Relaxed structures from a DFT study of N on O's site in Sc2O3 (Ia-3)

They can include metastable forms and reference structures, such as a clean host or a free molecule. Learned potentials proposed many of the starting structures, and made any amorphous part.

A periodic cell (NO95Sc64, net moment 1 μB), relaxed in HSE06:
160
Lattice="9.8337 0 -9.8337 -9.8337 -9.8337 0 -9.8337 0 -9.8337" pbc="T T T"
O -1.389 -1.296 -18.726
O -3.999 -3.509 -18.396
O -6.218 -5.856 -18.28
Sc -2.873 -4.91 -17.234
Sc -2.105 -0.002 -17.208
Sc -9.836 -7.376 -16.855
Sc -4.925 -2.453 -16.852
O -8.542 -8.892 -16.14
O -6.217 -3.98 -16.137
O -3.623 -0.939 -16.139
O -5.858 -8.444 -16.044
O -3.966 -6.31 -16.042
O -0.94 -1.39 -16.042
O -11.222 -8.542 -15.692
O -8.449 -6.209 -15.691
O -3.559 -3.613 -15.687
Sc -7.378 -7.728 -14.752
Sc -2.457 -2.115 -14.752
Sc -0.001 -0.001 -14.751
Sc -2.483 -7.044 -14.734
Sc -4.923 -4.91 -14.746
Sc -7.38 -2.812 -14.75
Sc -4.91 -0.003 -14.748
O -13.36 -8.543 -13.809
O -3.526 -8.535 -13.813
O -6.31 -6.208 -13.809
O -1.38 -3.626 -13.803
O 1.389 -1.29 -13.814
O -8.893 -8.446 -13.46
O -10.773 -6.304 -13.457
O -0.949 -6.314 -13.476
O -5.861 -3.528 -13.457
O -3.973 -1.392 -13.457
O -6.207 -8.892 -13.364
O -3.631 -5.86 -13.36
O -8.544 -3.975 -13.362
O -1.291 -0.941 -13.364
O 1.306 -3.967 -13.35
Sc -4.925 -7.372 -12.642
Sc 0.001 -2.458 -12.647
Sc -11.938 -4.917 -12.29
Sc -7.026 -4.915 -12.29
Sc -2.106 -4.914 -12.297
Sc -2.81 -0.002 -12.292
Sc 2.105 0 -12.295
Sc 7.022 -0.003 -12.287
Sc -9.833 -7.375 -11.938
Sc 0 -7.38 -11.939
Sc -4.917 -2.458 -11.937
Sc 4.916 -2.457 -11.942
O -11.126 -8.893 -11.226
O -1.292 -8.896 -11.221
O -8.543 -5.856 -11.222
O 1.29 -5.86 -11.226
O -3.624 -3.977 -11.225
O -6.209 -0.942 -11.218
O 3.626 -0.939 -11.223
O -13.808 -8.449 -11.124
O -3.977 -8.446 -11.129
O -5.856 -6.302 -11.128
O -10.775 -3.531 -11.12
O -0.94 -3.529 -11.125
O -8.893 -1.389 -11.123
O 0.943 -1.389 -11.13
O -8.444 -8.543 -10.778
O -11.222 -6.21 -10.77
O -1.388 -6.21 -10.784
O -6.305 -3.626 -10.772
O 3.523 -3.622 -10.782
O -3.529 -1.294 -10.773
O 6.306 -1.29 -10.777
Sc -12.291 -7.728 -9.829
Sc -2.457 -7.729 -9.835
Sc -7.369 -7.023 -9.84
Sc 2.453 -7.022 -9.834
Sc -9.839 -4.923 -9.824
Sc -4.913 -4.916 -9.834
Sc -0.001 -4.916 -9.837
Sc 4.903 -4.915 -9.845
Sc -12.297 -2.81 -9.835
Sc -2.457 -2.814 -9.834
Sc -7.378 -2.108 -9.83
Sc 2.457 -2.103 -9.836
Sc -9.834 -0.004 -9.83
Sc -4.915 -0.002 -9.835
Sc -0.002 -0.006 -9.842
Sc 4.916 0.001 -9.834
O -16.14 -8.543 -8.895
O -6.303 -8.54 -8.893
O -13.397 -6.213 -8.918
O -3.523 -6.209 -8.895
O -8.451 -3.627 -8.891
O 1.386 -3.623 -8.895
O -1.389 -1.297 -8.893
O -10.766 -8.467 -8.554
O -8.871 -6.309 -8.552
O -0.94 -8.447 -8.542
O 0.935 -6.304 -8.544
O -3.975 -3.529 -8.543
O -5.857 -1.388 -8.54
O 3.972 -1.383 -8.543
O -13.457 -8.892 -8.444
O -3.623 -8.894 -8.449
O -6.199 -5.856 -8.449
O -11.135 -3.979 -8.437
O -1.291 -3.978 -8.447
O -8.543 -0.944 -8.442
O 1.292 -0.94 -8.449
Sc -14.757 -7.379 -7.738
Sc -4.913 -7.376 -7.729
Sc -9.838 -2.468 -7.722
Sc 0 -2.456 -7.73
Sc -11.935 -9.83 -7.378
Sc -7.717 -4.92 -7.373
Sc -2.81 -4.917 -7.375
Sc 2.099 -4.917 -7.376
Sc -7.024 -0.001 -7.376
Sc 2.819 -0.005 -7.375
Sc -9.786 -7.407 -7.056
Sc -4.912 -2.458 -7.023
N -11.081 -5.821 -6.422
O -8.523 -8.922 -6.287
O -1.292 -5.857 -6.303
O -6.201 -3.972 -6.306
O -3.623 -0.936 -6.304
O -5.846 -8.452 -6.21
O -3.974 -6.304 -6.209
O -8.886 -3.536 -6.204
O 0.935 -3.527 -6.208
O -0.94 -1.378 -6.208
O -11.215 -8.519 -5.86
O -8.397 -6.217 -5.863
O -3.524 -3.622 -5.858
O -6.302 -1.29 -5.857
O 3.531 -1.295 -5.854
Sc -9.829 -9.83 -4.911
Sc -7.361 -7.736 -4.915
Sc -2.457 -7.022 -4.916
Sc -9.804 -4.93 -4.898
Sc -4.913 -4.918 -4.916
Sc -0.002 -4.916 -4.916
Sc -7.37 -2.811 -4.916
Sc -2.457 -2.101 -4.917
Sc -4.922 -0.003 -4.922
O -6.295 -6.211 -3.972
O -1.389 -3.623 -3.973
O 1.386 -1.292 -3.971
O -8.888 -8.444 -3.62
O -5.85 -3.529 -3.628
O -3.977 -1.381 -3.626
O -6.203 -8.898 -3.524
O -3.621 -5.859 -3.528
O -1.293 -0.939 -3.526
Sc -4.912 -7.377 -2.809
Sc -0.001 -2.459 -2.808
Sc -7.017 -4.919 -2.46
Sc 2.106 -0.001 -2.455
O -3.627 -3.974 -1.394
O -5.863 -6.307 -1.292
O -8.449 -8.543 -0.938

A periodic cell (NO95Sc64, charge +3, net moment 2 μB), relaxed in HSE06:
160
Lattice="9.8337 0 -9.8337 -9.8337 -9.8337 0 -9.8337 0 -9.8337" pbc="T T T"
O -1.393 -1.281 -18.731
O -3.979 -3.533 -18.369
O -6.201 -5.863 -18.276
Sc -11.942 -9.832 -17.232
Sc -2.806 -4.914 -17.218
Sc -9.849 -7.377 -16.845
Sc -4.895 -2.464 -16.832
O -8.546 -8.879 -16.151
O -6.198 -3.97 -16.129
O -3.62 -0.933 -16.138
O -5.858 -8.447 -16.042
O -3.974 -6.302 -16.041
O -0.927 -1.384 -16.028
O -11.225 -8.53 -15.7
O -8.448 -6.201 -15.69
O -3.518 -3.623 -15.679
Sc -9.847 -9.757 -14.795
Sc -7.365 -7.689 -14.791
Sc -2.467 -7.058 -14.789
Sc -4.936 -4.912 -14.766
Sc -2.51 -2.075 -14.781
Sc -9.832 -4.905 -14.735
Sc -7.375 -2.797 -14.731
O -13.357 -8.538 -13.811
O -3.531 -8.546 -13.812
O -6.3 -6.202 -13.813
O -1.424 -3.652 -13.752
O 1.428 -1.257 -13.761
O -8.867 -8.413 -13.484
O -10.777 -6.313 -13.462
O -0.964 -6.334 -13.482
O -5.838 -3.53 -13.452
O -3.969 -1.375 -13.454
O -6.183 -8.871 -13.368
O -3.647 -5.876 -13.366
O 1.287 -3.995 -13.403
O -1.286 -0.916 -13.405
O -8.535 -3.974 -13.348
Sc 0.005 -2.451 -13.059
Sc -4.915 -7.374 -12.646
Sc -7.631 -9.713 -12.38
Sc -2.198 -5.03 -12.376
Sc -12.652 -9.817 -12.291
Sc -11.941 -4.914 -12.29
Sc -7.02 -4.917 -12.292
Sc 7.02 0 -12.292
Sc -9.847 -7.376 -11.95
Sc 0.012 -7.375 -11.95
Sc 4.907 -2.473 -11.941
Sc -4.907 -2.444 -11.941
O -11.12 -8.923 -11.194
O -1.299 -8.845 -11.224
O -8.535 -5.906 -11.224
O 1.285 -5.828 -11.193
O -3.458 -3.919 -11.179
O 3.457 -0.998 -11.182
O -6.205 -0.949 -11.227
O -13.809 -8.437 -11.131
O -3.99 -8.443 -11.128
O -5.845 -6.309 -11.128
O -10.776 -3.536 -11.119
O -8.891 -1.381 -11.119
O 0.458 -1.955 -10.956
N -0.376 -2.878 -10.862
O -8.457 -8.655 -10.794
O -11.222 -6.222 -10.783
O -1.378 -6.098 -10.792
O 3.542 -3.652 -10.758
O -6.252 -3.632 -10.776
O -3.542 -1.265 -10.758
O 6.251 -1.285 -10.776
Sc -14.771 -9.816 -9.833
Sc -4.92 -9.811 -9.837
Sc -12.33 -7.711 -9.843
Sc -2.462 -7.714 -9.834
Sc -7.373 -7.038 -9.834
Sc 2.497 -7.04 -9.842
Sc -14.73 -4.934 -9.833
Sc -9.84 -4.924 -9.838
Sc -4.916 -4.942 -9.836
Sc -12.298 -2.806 -9.835
Sc -7.37 -2.11 -9.835
Sc -9.905 -9.705 -9.7
Sc 0.068 -5.051 -9.696
Sc -2.616 -2.722 -9.676
Sc 2.611 -2.195 -9.68
O -16.141 -8.543 -8.89
O -6.314 -8.55 -8.892
O -13.358 -6.207 -8.89
O -3.522 -6.203 -8.892
O -8.44 -3.635 -8.897
O 1.408 -3.668 -8.846
O -1.41 -1.251 -8.846
O -3.63 -8.892 -8.467
O -10.795 -8.41 -8.521
O -0.952 -8.423 -8.548
O -8.882 -6.327 -8.547
O 0.965 -6.343 -8.519
O -6.205 -5.861 -8.467
O -11.125 -3.975 -8.451
O -1.306 -3.952 -8.522
O -4.02 -3.528 -8.512
O -5.853 -1.384 -8.536
O 4.015 -1.394 -8.515
O 1.301 -0.97 -8.528
O -8.541 -0.942 -8.451
O -13.465 -8.887 -8.442
Sc -14.749 -7.375 -7.721
Sc -4.918 -7.377 -7.728
Sc -9.833 -2.458 -7.734
Sc 0 -2.459 -7.705
Sc -7.023 -9.823 -7.358
Sc -7.727 -4.92 -7.398
Sc -2.816 -4.93 -7.355
Sc -7.026 -0.002 -7.385
Sc -11.975 -9.823 -7.329
Sc 2.143 -4.928 -7.329
Sc -9.82 -7.373 -7.011
Sc -4.94 -2.453 -6.997
O -8.548 -8.913 -6.319
O -11.121 -5.869 -6.315
O -1.288 -5.838 -6.318
O -6.215 -3.984 -6.304
O -3.634 -0.947 -6.296
O -5.861 -8.448 -6.216
O -3.975 -6.305 -6.215
O -8.907 -3.531 -6.194
O 0.947 -3.52 -6.197
O -0.947 -1.396 -6.198
O -11.22 -8.548 -5.856
O -8.443 -6.22 -5.865
O -3.533 -3.628 -5.856
O 3.532 -1.289 -5.858
O -6.314 -1.293 -5.846
Sc -9.82 -4.99 -4.958
Sc -4.926 -9.821 -4.912
Sc -7.369 -7.738 -4.911
Sc -2.466 -7.013 -4.91
Sc -4.909 -4.93 -4.911
Sc -7.321 -2.841 -4.949
Sc -2.458 -2.12 -4.897
Sc -4.896 -0.002 -4.934
Sc -0.002 -0.011 -4.902
O -6.312 -6.213 -3.977
O -1.385 -3.628 -3.969
O 1.385 -1.289 -3.969
O -8.891 -8.438 -3.628
O -5.864 -3.542 -3.621
O -3.995 -1.385 -3.618
O -6.207 -8.894 -3.533
O -3.628 -5.856 -3.533
O -1.299 -0.943 -3.514
Sc -4.917 -7.375 -2.82
Sc 0 -2.458 -2.796
Sc -7.017 -4.934 -2.456
Sc 2.107 -0.002 -2.457
O -3.628 -3.968 -1.394
O -5.859 -6.313 -1.298
O -8.446 -8.529 -0.949
Sc -9.827 -9.826 -0.004

A periodic cell (NO95Sc64, charge +4, net moment 1 μB), relaxed in HSE06:
160
Lattice="9.8337 0 -9.8337 -9.8337 -9.8337 0 -9.8337 0 -9.8337" pbc="T T T"
O -1.393 -1.282 -18.734
O -3.978 -3.533 -18.371
O -6.197 -5.868 -18.276
Sc -2.803 -4.911 -17.22
Sc -2.109 0 -17.227
Sc -9.85 -7.382 -16.854
Sc -4.889 -2.461 -16.836
O -8.549 -8.88 -16.151
O -6.193 -3.972 -16.125
O -3.616 -0.936 -16.12
O -5.863 -8.449 -16.041
O -3.976 -6.303 -16.038
O -0.933 -1.385 -16.035
O -11.223 -8.531 -15.701
O -8.445 -6.201 -15.694
O -3.513 -3.625 -15.676
Sc -9.845 -9.785 -14.792
Sc -7.372 -7.695 -14.788
Sc -2.482 -7.012 -14.752
Sc -4.93 -4.912 -14.768
Sc -2.484 -2.085 -14.767
Sc -14.742 -9.827 -14.73
Sc -9.834 -4.92 -14.732
Sc -7.347 -2.797 -14.719
Sc 4.898 -0.011 -14.748
O -13.336 -8.547 -13.79
O -3.546 -8.542 -13.826
O -6.3 -6.202 -13.812
O -1.404 -3.648 -13.754
O 1.421 -1.279 -13.773
O -8.873 -8.427 -13.478
O -10.774 -6.303 -13.473
O -0.962 -6.318 -13.464
O -6.2 -8.879 -13.366
O -3.64 -5.867 -13.357
O -8.537 -3.971 -13.356
O 1.291 -4.002 -13.399
O -5.838 -3.522 -13.447
O -3.949 -1.376 -13.408
O -1.271 -0.931 -13.389
Sc 0.023 -2.469 -12.937
Sc -4.922 -7.378 -12.646
Sc -7.644 -9.754 -12.392
Sc -2.173 -5.018 -12.377
Sc -12.613 -9.829 -12.28
Sc -2.807 -9.829 -12.309
Sc -11.949 -4.908 -12.295
Sc -7.032 -4.92 -12.296
Sc -9.838 -7.339 -11.978
Sc 0.013 -7.375 -11.945
Sc -4.942 -2.452 -11.949
Sc 4.919 -2.47 -11.945
O -11.063 -8.921 -11.175
O -1.296 -8.847 -11.239
O -8.543 -5.883 -11.227
O 1.282 -5.822 -11.187
O -3.568 -3.98 -11.208
O 3.508 -0.976 -11.197
O -6.179 -0.948 -11.223
O -13.777 -8.461 -11.115
O -3.984 -8.442 -11.136
O -5.861 -6.316 -11.127
O -10.779 -3.532 -11.134
O -8.885 -1.38 -11.134
O -0.773 -3.171 -11.003
O 0.746 -1.618 -11.03
O -8.392 -8.576 -10.809
O -11.225 -6.23 -10.786
O -1.384 -6.088 -10.773
O -6.286 -3.636 -10.779
O 3.549 -3.643 -10.758
O 6.271 -1.281 -10.788
O -3.446 -1.285 -10.645
N -0.341 -2.069 -10.381
Sc -14.766 -9.827 -9.81
Sc -4.916 -9.813 -9.845
Sc -9.701 -9.604 -9.786
Sc -12.312 -7.734 -9.836
Sc -2.465 -7.713 -9.834
Sc -7.358 -7.012 -9.827
Sc 2.491 -7.041 -9.845
Sc -4.972 -4.971 -9.822
Sc -14.72 -4.934 -9.836
Sc -9.849 -4.915 -9.844
Sc -2.692 -2.914 -9.8
Sc -12.297 -2.801 -9.838
Sc -7.382 -2.115 -9.833
Sc 0.068 -5.018 -9.729
Sc 2.6 -2.176 -9.729
O -16.135 -8.546 -8.893
O -6.32 -8.549 -8.885
O -13.348 -6.22 -8.889
O -3.525 -6.198 -8.89
O 1.432 -3.672 -8.854
O -8.445 -3.643 -8.896
O -0.951 -8.427 -8.554
O -8.917 -6.355 -8.555
O -3.631 -8.89 -8.465
O -10.802 -8.589 -8.487
O 0.952 -6.323 -8.529
O -11.128 -3.974 -8.457
O -1.322 -3.794 -8.465
O -4.055 -3.56 -8.528
O -5.861 -1.388 -8.536
O 3.994 -1.39 -8.519
O 1.255 -0.956 -8.48
O -8.546 -0.944 -8.457
O -13.462 -8.886 -8.421
O -6.223 -5.872 -8.449
Sc -14.761 -7.367 -7.717
Sc -4.911 -7.387 -7.719
Sc -9.839 -2.457 -7.735
Sc 0.122 -2.53 -7.647
Sc -7.741 -4.916 -7.385
Sc -7.037 -0.002 -7.384
Sc -7.006 -9.823 -7.345
Sc 2.167 -4.955 -7.337
Sc -2.824 -4.922 -7.341
Sc -12.055 -9.655 -7.148
Sc -9.802 -7.366 -7.004
Sc -4.967 -2.46 -7.003
O -1.015 -1.337 -6.415
O -8.538 -8.902 -6.312
O -11.121 -5.874 -6.315
O -1.284 -5.829 -6.332
O -6.226 -3.991 -6.304
O -3.668 -0.936 -6.283
O -5.848 -8.454 -6.203
O -3.972 -6.302 -6.211
O -8.911 -3.539 -6.202
O 0.97 -3.52 -6.183
O -8.449 -6.224 -5.865
O -3.551 -3.622 -5.866
O -6.33 -1.298 -5.852
O -11.212 -8.507 -5.787
O 3.543 -1.291 -5.847
Sc -9.824 -4.965 -4.954
Sc -7.353 -7.732 -4.905
Sc -2.468 -7.021 -4.917
Sc -4.919 -4.932 -4.905
Sc -7.343 -2.843 -4.942
Sc -2.48 -2.123 -4.923
Sc 0.04 -0.001 -4.903
O -6.306 -6.216 -3.969
O -1.387 -3.621 -3.996
O 1.388 -1.287 -3.986
O -8.892 -8.447 -3.632
O -5.864 -3.541 -3.621
O -3.981 -1.395 -3.629
O -1.293 -0.943 -3.59
O -6.198 -8.893 -3.523
O -3.626 -5.862 -3.533
Sc -4.904 -7.381 -2.804
Sc -0.002 -2.459 -2.812
Sc -7.718 -9.832 -2.451
Sc -7.011 -4.929 -2.455
O -3.626 -3.971 -1.394
O -5.855 -6.318 -1.292
O -8.442 -8.529 -0.954
Sc -9.833 -9.829 -0.006

A periodic cell (NO95Sc64, charge +4, net moment 1 μB), relaxed in HSE06:
160
Lattice="9.8337 0 -9.8337 -9.8337 -9.8337 0 -9.8337 0 -9.8337" pbc="T T T"
O -1.406 -1.274 -18.702
O -3.992 -3.531 -18.36
O -6.194 -5.864 -18.288
Sc -11.951 -9.825 -17.217
Sc -2.805 -4.917 -17.204
Sc -9.842 -7.382 -16.853
Sc -4.903 -2.461 -16.823
O -8.546 -8.882 -16.151
O -6.201 -3.975 -16.131
O -3.623 -0.935 -16.133
O -5.858 -8.448 -16.046
O -3.975 -6.304 -16.041
O -0.928 -1.386 -16.015
O -11.224 -8.533 -15.704
O -8.449 -6.202 -15.693
O -3.521 -3.623 -15.676
Sc -9.844 -9.759 -14.79
Sc -7.361 -7.69 -14.792
Sc -2.469 -7.057 -14.786
Sc -9.826 -4.923 -14.754
Sc -4.934 -4.917 -14.763
Sc -2.511 -2.079 -14.772
Sc -7.364 -2.811 -14.749
O -13.368 -8.541 -13.816
O -3.529 -8.546 -13.813
O -6.303 -6.202 -13.812
O 1.429 -1.254 -13.761
O -1.42 -3.654 -13.749
O -8.865 -8.405 -13.483
O -10.793 -6.332 -13.483
O -0.963 -6.338 -13.481
O -5.842 -3.531 -13.453
O -3.973 -1.374 -13.451
O -6.182 -8.87 -13.371
O -3.646 -5.876 -13.366
O -8.536 -3.98 -13.374
O 1.294 -3.993 -13.394
O -1.286 -0.913 -13.395
Sc 0.006 -2.45 -13.057
Sc -4.915 -7.373 -12.647
Sc -7.628 -9.712 -12.381
Sc -12.005 -4.985 -12.366
Sc -2.198 -5.031 -12.374
Sc -12.652 -9.815 -12.291
Sc -2.812 -9.827 -12.296
Sc -7.022 -4.915 -12.294
Sc -9.838 -7.367 -11.958
Sc 0.01 -7.381 -11.953
Sc 4.918 -2.463 -11.945
Sc -4.912 -2.447 -11.942
O -11.122 -8.884 -11.199
O -1.299 -8.854 -11.222
O -8.54 -5.892 -11.212
O 1.293 -5.849 -11.196
O -3.462 -3.917 -11.182
O -6.243 -0.958 -11.222
O 3.462 -1.002 -11.19
O -13.813 -8.435 -11.133
O -3.988 -8.44 -11.13
O -5.849 -6.309 -11.129
O -8.964 -1.477 -11.104
O -10.663 -3.339 -11.044
O 0.461 -1.952 -10.957
N -0.372 -2.877 -10.862
O -8.456 -8.645 -10.799
O -11.224 -6.143 -10.801
O -1.374 -6.103 -10.794
O 3.58 -3.654 -10.762
O -6.254 -3.636 -10.773
O -3.555 -1.262 -10.761
O 6.245 -1.276 -10.767
Sc -14.778 -9.817 -9.835
Sc -4.926 -9.801 -9.838
Sc -0.014 -9.825 -9.822
Sc -12.334 -7.7 -9.845
Sc -2.465 -7.712 -9.836
Sc 2.499 -7.051 -9.847
Sc -7.36 -7.04 -9.84
Sc -9.807 -4.966 -9.772
Sc -14.722 -4.946 -9.83
Sc -4.912 -4.942 -9.836
Sc -12.353 -2.758 -9.757
Sc -7.364 -2.134 -9.816
Sc -9.903 -9.697 -9.707
Sc 0.071 -5.055 -9.703
Sc -2.616 -2.72 -9.682
Sc 2.619 -2.199 -9.685
O -16.143 -8.547 -8.889
O -6.316 -8.549 -8.893
O -13.351 -6.204 -8.887
O -3.522 -6.203 -8.893
O -8.438 -3.65 -8.876
O 1.417 -3.672 -8.856
O -1.409 -1.244 -8.858
O -13.464 -8.884 -8.455
O -3.632 -8.89 -8.465
O -10.797 -8.398 -8.531
O -0.951 -8.427 -8.55
O 0.972 -6.35 -8.525
O -8.881 -6.33 -8.542
O -6.205 -5.862 -8.465
O -1.303 -3.951 -8.53
O -4.016 -3.527 -8.512
O -5.856 -1.39 -8.537
O 4.017 -1.392 -8.517
O -8.546 -0.951 -8.455
O 1.304 -0.969 -8.539
O -11.13 -3.97 -8.449
Sc -14.749 -7.378 -7.72
Sc -4.919 -7.377 -7.729
Sc -9.833 -2.459 -7.715
Sc 0.001 -2.459 -7.718
Sc -7.025 -9.824 -7.366
Sc -7.713 -4.923 -7.378
Sc -2.811 -4.929 -7.365
Sc -7.03 -0.005 -7.384
Sc -11.977 -9.822 -7.342
Sc 2.144 -4.931 -7.34
Sc -9.827 -7.373 -7.007
Sc -4.935 -2.45 -6.999
O -8.55 -8.907 -6.329
O -11.119 -5.865 -6.312
O -1.287 -5.844 -6.327
O -6.209 -3.982 -6.301
O -3.632 -0.946 -6.299
O -5.863 -8.45 -6.215
O -3.976 -6.306 -6.218
O -8.899 -3.529 -6.183
O 0.939 -3.527 -6.205
O -0.947 -1.4 -6.206
O -11.223 -8.546 -5.867
O -8.443 -6.22 -5.865
O -3.524 -3.632 -5.85
O 3.527 -1.292 -5.862
O -6.31 -1.293 -5.847
Sc -14.731 -9.831 -4.935
Sc -9.842 -9.826 -4.928
Sc -4.927 -9.829 -4.917
Sc -7.371 -7.735 -4.92
Sc -2.472 -7.038 -4.941
Sc -9.817 -4.989 -4.949
Sc -4.923 -4.93 -4.929
Sc -7.318 -2.834 -4.939
Sc -2.47 -2.111 -4.907
O -6.311 -6.217 -3.979
O 1.395 -1.279 -3.981
O -1.398 -3.637 -3.912
O -8.891 -8.438 -3.636
O -5.85 -3.546 -3.619
O -3.989 -1.382 -3.618
O -6.217 -8.903 -3.529
O -3.639 -5.871 -3.539
O -1.297 -0.929 -3.547
Sc 0.026 -2.424 -2.905
Sc -4.932 -7.393 -2.821
Sc -7.717 -9.826 -2.478
Sc -7.011 -4.936 -2.456
O -3.537 -3.947 -1.381
O -5.848 -6.314 -1.299
O -8.445 -8.57 -0.954

A periodic cell (NO95Sc64, charge +3, net moment 2 μB), relaxed in HSE06:
160
Lattice="9.8337 0 -9.8337 -9.8337 -9.8337 0 -9.8337 0 -9.8337" pbc="T T T"
O -1.391 -1.281 -18.733
O -3.98 -3.53 -18.37
O -6.204 -5.862 -18.275
Sc -11.942 -9.832 -17.228
Sc -2.808 -4.912 -17.216
Sc -9.848 -7.377 -16.85
Sc -4.898 -2.46 -16.836
O -8.548 -8.879 -16.149
O -6.2 -3.971 -16.126
O -3.62 -0.935 -16.132
O -5.864 -8.447 -16.035
O -3.979 -6.301 -16.036
O -0.934 -1.385 -16.038
O -11.224 -8.531 -15.7
O -8.447 -6.202 -15.69
O -3.521 -3.624 -15.679
Sc -9.845 -9.785 -14.791
Sc -7.374 -7.701 -14.778
Sc -2.475 -7.038 -14.768
Sc -4.934 -4.913 -14.764
Sc -2.491 -2.085 -14.773
Sc -9.834 -4.913 -14.733
Sc -7.363 -2.797 -14.724
O -13.348 -8.543 -13.802
O -3.544 -8.542 -13.813
O -6.303 -6.206 -13.81
O -1.41 -3.654 -13.771
O 1.421 -1.276 -13.799
O -8.877 -8.434 -13.47
O -10.774 -6.309 -13.466
O -0.967 -6.322 -13.47
O -6.207 -8.885 -13.356
O -3.643 -5.868 -13.356
O -8.538 -3.973 -13.353
O 1.295 -4.009 -13.417
O -5.843 -3.527 -13.449
O -3.962 -1.379 -13.438
O -1.276 -0.933 -13.395
Sc 0.026 -2.477 -12.97
Sc -4.924 -7.38 -12.643
Sc -7.66 -9.765 -12.367
Sc -2.186 -5.006 -12.371
Sc -12.633 -9.829 -12.29
Sc -2.809 -9.829 -12.294
Sc -11.944 -4.912 -12.29
Sc -7.028 -4.919 -12.292
Sc -9.844 -7.359 -11.96
Sc 0.01 -7.368 -11.945
Sc 4.919 -2.466 -11.941
Sc -4.927 -2.448 -11.944
O -11.1 -8.922 -11.19
O -1.296 -8.842 -11.228
O -8.542 -5.894 -11.226
O 1.283 -5.819 -11.191
O -3.542 -3.954 -11.186
O 3.53 -0.971 -11.194
O -6.194 -0.945 -11.222
O -13.795 -8.45 -11.122
O -3.984 -8.439 -11.127
O -5.86 -6.315 -11.126
O -10.775 -3.535 -11.124
O 0.861 -1.697 -11.111
O -8.889 -1.378 -11.123
O -0.763 -3.156 -11.026
O -8.439 -8.609 -10.784
O -11.226 -6.227 -10.782
O -1.385 -6.092 -10.781
O -6.28 -3.633 -10.778
O 3.55 -3.642 -10.758
O 6.275 -1.282 -10.777
O -3.502 -1.278 -10.724
N -0.267 -2.052 -10.464
Sc -14.763 -9.822 -9.817
Sc -4.916 -9.814 -9.839
Sc 0.004 -9.825 -9.837
Sc -9.811 -9.669 -9.761
Sc -12.322 -7.724 -9.836
Sc -2.463 -7.71 -9.832
Sc -7.37 -7.028 -9.828
Sc 2.487 -7.033 -9.841
Sc -4.946 -4.956 -9.832
Sc -14.727 -4.931 -9.834
Sc -9.844 -4.921 -9.838
Sc -12.295 -2.804 -9.834
Sc -7.376 -2.11 -9.833
Sc 0.059 -5.006 -9.728
Sc -2.659 -2.814 -9.737
Sc 2.593 -2.176 -9.727
O -16.141 -8.542 -8.89
O -6.317 -8.55 -8.888
O -13.357 -6.211 -8.888
O -3.524 -6.2 -8.888
O 1.419 -3.66 -8.854
O -8.444 -3.638 -8.9
O -3.628 -8.887 -8.461
O -10.796 -8.497 -8.51
O -0.949 -8.425 -8.549
O -8.902 -6.337 -8.55
O 0.945 -6.317 -8.528
O -6.216 -5.87 -8.457
O -11.128 -3.975 -8.451
O -1.314 -3.85 -8.482
O -4.042 -3.554 -8.522
O -5.855 -1.385 -8.537
O 3.993 -1.387 -8.516
O 1.252 -0.955 -8.487
O -8.543 -0.941 -8.452
O -13.47 -8.878 -8.427
Sc -14.759 -7.369 -7.715
Sc -4.915 -7.381 -7.723
Sc -9.836 -2.458 -7.736
Sc 0.055 -2.49 -7.664
Sc -7.021 -9.822 -7.352
Sc -7.735 -4.92 -7.392
Sc -7.03 0 -7.381
Sc -12.022 -9.761 -7.251
Sc -2.82 -4.921 -7.348
Sc 2.147 -4.937 -7.338
Sc -9.818 -7.377 -7.009
Sc -4.942 -2.452 -7.003
O -8.543 -8.906 -6.309
O -11.126 -5.875 -6.317
O -1.287 -5.833 -6.323
O -6.216 -3.987 -6.308
O -0.965 -1.368 -6.261
O -3.651 -0.939 -6.275
O -5.856 -8.451 -6.209
O -3.974 -6.302 -6.211
O -8.908 -3.539 -6.208
O 0.954 -3.519 -6.192
O -8.448 -6.224 -5.867
O -3.538 -3.623 -5.859
O -6.317 -1.296 -5.854
O 3.534 -1.289 -5.851
O -11.214 -8.53 -5.824
Sc -9.826 -4.976 -4.96
Sc -7.335 -2.843 -4.952
Sc -4.918 -9.825 -4.907
Sc -7.365 -7.733 -4.907
Sc -2.467 -7.018 -4.914
Sc -4.914 -4.927 -4.908
Sc -2.464 -2.117 -4.904
Sc -4.921 -0.007 -4.914
Sc 0.011 -0.005 -4.902
O -6.307 -6.213 -3.972
O -1.386 -3.625 -3.978
O 1.388 -1.287 -3.973
O -8.89 -8.437 -3.624
O -5.862 -3.537 -3.621
O -3.984 -1.387 -3.618
O -6.202 -8.893 -3.527
O -3.625 -5.859 -3.531
O -1.295 -0.941 -3.536
Sc -4.912 -7.378 -2.811
Sc 0 -2.457 -2.8
Sc -7.724 -9.83 -2.452
Sc -7.014 -4.926 -2.457
O -3.624 -3.971 -1.391
O -5.859 -6.312 -1.294
O -8.445 -8.525 -0.947
